First-principles data

When a shorted capacitor of tetragonal (P42/nmc) Hf0.5Zr0.5O2 (100) between O-ended RuO2(100) electrodes (8 cation planes thick, ordered alloy, clamped to the polar phase's lattice, pseudocubic indices, fourfold axis in the plane along the polar phase's long axis, rutile RuO2 strained to fit the film, abrupt single-domain model) is calculated with RPBE on r2SCAN+rVV10 geometries (remark: the same calculation in HSE06 missed its lab check; an electrode reconstructed), the electron barrier (mean of both interfaces) is 2.58 eV and the hole barrier (mean of both interfaces) is 1.73 eV.

When the dissociation of adsorbed cyclo[CH2CH2CH2CH2CH2] into adsorbed cyclo[CH2CH2CH2CH2CH] and adsorbed H on the Si-terminated (210) surface of HfSi (cell axes ordered b < c < a) is calculated with harmonic transition-state theory on r2SCAN+rVV10//rev-vdW-DF2 (remark: the same calculation in rev-vdW-DF2 missed its lab check on barriers), the log10 of the forward rate constant in s⁻¹ (200 °C) is 3.0, the log10 of the forward rate constant in s⁻¹ (300 °C) is 4.6, the log10 of the forward rate constant in s⁻¹ (400 °C) is 5.7, the log10 of the backward rate constant in s⁻¹ (300 °C, per site at unit coverages) is 8.7 and the log10 of the reaction probability per collision from the gas (300 °C) is -6.4.

When one impact of a neutral 5 eV H atom on clean m-HfO2(-111) (perpendicular impact, aimed 0.80 Å laterally from an O atom lying 1.2 Å beneath the top and 1.59 Å from a Hf atom 1.2 Å beneath the top, 0 K slab) is calculated with r2SCAN molecular dynamics (remark: one trajectory, not a mean), the greatest depth of the H (below the host's highest atom, negative above it) is 3.75 Å, the closest approach of the projectile to any Hf atom is 1.40 Å and the closest approach of the projectile to any O atom is 0.85 Å.

We ran rev-vdW-DF2 on the reaction cyclo[CCCHCHCHCH]* + O* → cyclo[CCCCHCHCH]* + OH* on Rh(100) and found that its C-H distance in the transition state (breaking bond) is 1.56 Å, its H-O distance in the transition state (forming bond) is 1.11 Å, its magnitude of the transition state's imaginary frequency (rigid slab) is 647 cm-1, its net Bader charge on the adsorbate in the transition state is -0.97 e and its zero-point correction to the forward barrier is -0.13 eV.

When the reaction of H3PO4 with Hf(OH)3–OHf(OH)3 (model compound for HfO2) that cleaves the Hf–O linkage in aqueous solution (without additional explicit water molecules, etchant 1 mol L⁻¹, route in which the metal binds the incoming group first) is calculated with ωB97M-V/C-PCM//B3LYP-D4 (remark: this method missed its lab check; the change with temperature is unreliable; the metal has fewer neighbors than in many solids, so may react far more easily than its film; the metal may hold too few waters; ωB97M-V's barriers on metals are below measured ones; forms with a further bridge, which can be much lower, were left out), the log10 of the Eyring rate per bond in s⁻¹ (80 °C, 1 mol/L of etchant) is 0.5 and the log10 of the Eyring rate per bond in s⁻¹ (160 °C, 1 mol/L of etchant) is 2.8.

When the etch step (*N)2(*NH)Si(NH2) + HF(g) + HF(g) → (*N)2(*NH)SiF + HF(g) + NH3(g) (HF replacing NH2, with a second HF as the proton's relay) on NH2/NH-terminated β-Si3N4(0001) (6.0 and 6.0 nm⁻², respectively) (1.50 nm² surface cell) is calculated with RPBE//r2SCAN+rVV10 (remark: r2SCAN+rVV10 missed its lab check on barriers; a higher saddle may lie on the way; the saddle covers only a later part of the step), the activation barrier (from the adsorbed state) is 1.33 eV.

We ran r²SCAN on a single Cl-for-O substitution in amorphous-phase Ga2O3 (at an O site with original Ga–O bond lengths of 1.83, 1.91 and 1.92 Å) (remark: a learned potential made the glass; not checked against measurements; one site in one model; may include the glass's own relaxation) and found that its Fermi level, counted upwards from the conduction band minimum, at which the ion takes two electrons and parts into a neutral O vacancy and a distant ion (charge +1) is 0.04 eV.

We ran r2SCAN on HSE06 geometries on the point defect Si_P in zinc-blende gallium phosphide (charge 0, spin 1/2, about Cs symmetry, nucleus: P with 4 Ga at 2.34 to 2.37 Å, 3.91 Å from the atom with the most spin) (remark: probably depends on the cell's size; sensitive to the k-mesh) and found that its net spin on the atom (in its Voronoi cell) is 0.024 electrons.

We ran LAK on r2SCAN geometries on a Ga atom (bonded to 4 O; 3.24 Å from the defect) at an O vacancy (charge 0; the missing O was bonded to 2 Ga and 1 Zn; nearest metals Ga at 1.7 Å, Ga at 1.7 Å, Zn at 2.8 Å, Ga at 3.2 Å and Ga at 3.3 Å) in amorphous mixed oxide of indium, gallium and zinc in the atomic proportions 1:3:2 (remark: such values missed their lab check; a learned potential made the glass) and found that its quadrupole coupling C_Q of ⁷¹Ga is 19.2 MHz.

We ran r2SCAN+rVV10//rev-vdW-DF2 on Al(C2H5)3I* + Cu* → Al(C2H5)2I* + Cu(C2H5)* on θ-CuAl2(101) with mixed Al/Cu termination (remark: this method puts whole depositions too far uphill; a bond is so stretched that an adsorbate may be little more than its pieces) and found that its reaction energy (each species adsorbed separately) is -0.82 eV.

When the reaction Pt(CH3)2(Cp)* → Pt(CH3)2* + (Cp)* on Pt(111) is calculated with harmonic transition-state theory on rev-vdW-DF2 (remark: this method missed its lab check on barriers; an adsorbate's ring lies on the surface, and has nearly left its metal), the log10 of the forward rate constant in s⁻¹ (200 °C) is 9.6, the log10 of the forward rate constant in s⁻¹ (300 °C) is 10.4 and the log10 of the forward rate constant in s⁻¹ (400 °C) is 10.9.

We ran TASK on r2SCAN+rVV10 geometries on a shorted capacitor of wurtzite Al0.86B0.14N (0001) between Ir(111) electrodes (8 cation planes thick, ordered alloy with zigzag chains of the rarer cation, fcc Ir strained to fit the film, abrupt single-domain model) (remark: the same calculation in HSE06 missed its lab check) and found that its electron barrier (interface that the polarization points away from) is 4.43 eV, its electron barrier (interface that the polarization points toward) is 3.66 eV, its hole barrier (interface that the polarization points away from) is 1.65 eV and its hole barrier (interface that the polarization points toward) is 2.42 eV.

We ran LAK on r2SCAN geometries on an In atom (bonded to 5 O; 3.35 Å from the defect) at an O vacancy (charge +2; the missing O was bonded to 3 In; nearest metals In at 2.1 Å, In at 2.2 Å, In at 2.4 Å, In at 2.8 Å and In at 3.3 Å) in non-crystalline In2O3 (remark: such values missed their lab check, which had only other elements; a learned potential made the glass) and found that its quadrupole coupling C_Q of ¹¹⁵In is 149 MHz.

We ran DD-PBE0 on HSE06 geometries on the Be_C–Ge_C complex in carbon [Fd-3m] (charge -1, spin 1/2, about C3v symmetry, nucleus: Ge with 3 C at 1.80 Å and 1 Be at 1.88 Å, part of the defect and with the most spin) (remark: the isotropic part lacks core polarization) and found that its isotropic ⁷³Ge hyperfine coupling a is -274 MHz and its axial ⁷³Ge hyperfine coupling b (A∥ = a + 2b) is -25.7 MHz.

When an extra Tl atom in fluorosilicate glass (SiOF) with 7% F (charge state +1, ground-state site in each structural model, averaged over models) is calculated with r²SCAN (remark: the glass is a bond-switching model), the Bader charge of Tl is 0.91 e and the net spin moment is 0.0 μB.

We ran r2SCAN+rVV10 on one CO molecule on free-standing monolayer H-phase MoS2 with a hole of one hexagonal ring (three Mo and three S columns) (remark: r2SCAN+rVV10 missed its lab check on the few such cases measured; the empty sheet may be in a higher spin state; one such state, which may not be the lowest) and found that its energy relative to the free gas (chemisorbed) is -1.87 eV.